Calculated properties

Crystal & System & Functional & Remark & Zero-point vibrational contribution to the energy of reaction to the separated products [eV] \\
\hline
clean Si(001)-(2×1) apart from the reaction site & reaction Ga(C2H5)2* → GaC2H5* + H* + C2H4(g) (β-hydride elimination; the group's β H atom goes to a surface Si atom that is three or more bonds from its site) at the two atoms of one dimer (Si-Ga(C2H5)2 and Si-H), 2.36 nm² cell & r²SCAN+rVV10 & the initial surface has a lower form; the surface rearranged as it relaxed & -0.16 \\